First-principles data

Formula & Symmetry & Method & E_form [eV per atom] \\
\hline
Hf2SnS6 & C2/m & SevenNet-0+D3(BJ) (machine-learned potential) & -1.31 \\